Calculated properties

[r2SCAN with HSE06's shift] glassy 56SnO2·32ZnO·12SiO2 (remark: a learned potential made the glass): refractive index (633 nm) = 1.985
[r2SCAN with HSE06's shift] glassy Si61N25H14 (at.%, mass density 2.332 g cm⁻³) (remark: a learned potential made the glass; this method failed a lab check: refractive index): refractive index (633 nm) = 3.235
[r2SCAN with HSE06's shift] glassy Si45N55 (at.%, mass density 2.775 g cm⁻³) (remark: a learned potential made the glass; this method failed a lab check: refractive index): refractive index (633 nm) = 2.154
[r2SCAN with HSE06's shift] glassy (Al2O3)0.7(La2O3)0.3 (remark: a learned potential made the glass): refractive index (633 nm) = 1.807
[r2SCAN with HSE06's shift] glassy 54.3In2O3·36.2Ga2O3·9.5SiO2 (remark: a learned potential made the glass): refractive index (633 nm) = 2.009
[r2SCAN with HSE06's shift] amorphous Zn79Sn21 oxide (remark: a learned potential made the glass): refractive index (633 nm) = 2.078
[r2SCAN with HSE06's shift] glassy (In2O3)0.292(SnO2)0.54(Ga2O3)0.168 (remark: a learned potential made the glass): refractive index (633 nm) = 2.063
[r2SCAN with HSE06's shift] glassy (In2O3)0.529(ZnO)0.319(Ga2O3)0.151 (remark: a learned potential made the glass): refractive index (633 nm) = 2.103
[r2SCAN with HSE06's shift] glassy Si23B29N25H23 (at.%, mass density 1.845 g cm⁻³) (remark: a learned potential made the glass; this method failed a lab check: refractive index): refractive index (633 nm) = 2.542
[r2SCAN with HSE06's shift] glassy (In2O3)0.379(SnO2)0.571(Ga2O3)0.05 (remark: a learned potential made the glass): refractive index (633 nm) = 2.091
[r2SCAN with HSE06's shift] glassy 74.4SiO2·12.8La2O3·9.3MgO·3.5K2O (remark: a learned potential made the glass): refractive index (633 nm) = 1.647
[r2SCAN with HSE06's shift] glassy 25.4Ga2O3·19.6Al2O3·29SiO2·26.1SnO2 (remark: a learned potential made the glass): refractive index (633 nm) = 1.783
[r2SCAN with HSE06's shift] amorphous Si79C16O5 at 2.169 g/cm³ (remark: a learned potential made the glass; this method failed a lab check: refractive index): refractive index (633 nm) = 3.703
[r2SCAN with HSE06's shift] glassy 23.5In2O3·45.7ZnO·30.9SiO2 (remark: a learned potential made the glass): refractive index (633 nm) = 1.889
[r2SCAN with HSE06's shift] glassy (SnO2)0.889(In2O3)0.072(Ga2O3)0.039 (remark: a learned potential made the glass): refractive index (633 nm) = 2.095
[r2SCAN with HSE06's shift] glassy (In2O3)0.471(ZnO)0.324(SnO2)0.206 (remark: a learned potential made the glass): refractive index (633 nm) = 2.131
[r2SCAN with HSE06's shift] glassy 57.1SnO2·20In2O3·17.9Al2O3·5Ga2O3 (remark: a learned potential made the glass): refractive index (633 nm) = 1.988
[r2SCAN with HSE06's shift] amorphous Sn64Ga36 oxide (remark: a learned potential made the glass): refractive index (633 nm) = 2.019
[r2SCAN with HSE06's shift] glassy 57.1In2O3·31.9SiO2·10.9Ga2O3 (remark: a learned potential made the glass): refractive index (633 nm) = 1.975
[r2SCAN with HSE06's shift] glassy (SnO2)0.509(ZnO)0.335(In2O3)0.156 (remark: a learned potential made the glass): refractive index (633 nm) = 2.103
[r2SCAN with HSE06's shift] glassy (In2O3)0.439(ZnO)0.417(SnO2)0.144 (remark: a learned potential made the glass): refractive index (633 nm) = 2.132
[r2SCAN with HSE06's shift] glassy Si10C56N8H26 (at.%, mass density 2.795 g cm⁻³) (remark: a learned potential made the glass; this method failed a lab check: refractive index): refractive index (633 nm) = 2.543
[r2SCAN with HSE06's shift] glassy 44.9In2O3·34.8ZnO·20.3SiO2 (remark: a learned potential made the glass): refractive index (633 nm) = 2.010
[r2SCAN with HSE06's shift] glassy (SnO2)0.551(In2O3)0.254(Ga2O3)0.196 (remark: a learned potential made the glass): refractive index (633 nm) = 2.064
[r2SCAN with HSE06's shift] glassy (ZnO)0.488(In2O3)0.22(SnO2)0.293 (remark: a learned potential made the glass): refractive index (633 nm) = 2.113
[r2SCAN with HSE06's shift] glassy 38ZnO·35.4SnO2·15.2In2O3·11.4Ga2O3 (remark: a learned potential made the glass): refractive index (633 nm) = 2.057
[r2SCAN with HSE06's shift] glassy Si37N34H29 (at.%, mass density 2.327 g cm⁻³) (remark: a learned potential made the glass; this method failed a lab check: refractive index): refractive index (633 nm) = 2.069
[r2SCAN with HSE06's shift] glassy 39.9In2O3·26.6SnO2·23.8ZnO·9.8GeO2 (remark: a learned potential made the glass): refractive index (633 nm) = 2.091
[r2SCAN with HSE06's shift] glassy (In2O3)0.22(ZnO)0.427(SnO2)0.354 (remark: a learned potential made the glass): refractive index (633 nm) = 2.112
[r2SCAN with HSE06's shift] glassy 46In2O3·38SiO2·16.1SnO2 (remark: a learned potential made the glass): refractive index (633 nm) = 1.924
[r2SCAN with HSE06's shift] glassy (ZnO)0.76(SiO2)0.24 (remark: a learned potential made the glass): refractive index (633 nm) = 1.832
[r2SCAN with HSE06's shift] glassy (Al2O3)0.86(La2O3)0.14 (remark: a learned potential made the glass): refractive index (633 nm) = 1.736